Computed values

Within RPBE//r2SCAN+rVV10, the etch step (*O)2Si(OH)2 + H2O(g) + NH3(g) → (*O)Si(OH)3 + *OH + NH3(g) (H2O breaking the Si-O back bond, with NH3 as the proton's relay) on hydroxylated α-quartz SiO2(0001) (9.7 geminal silanols/nm²) (1.44 nm² cell) (remark: not checked against measurements; a better way to the gas may need less) is found to have a desorption energy of the gaseous product of -0.12 eV.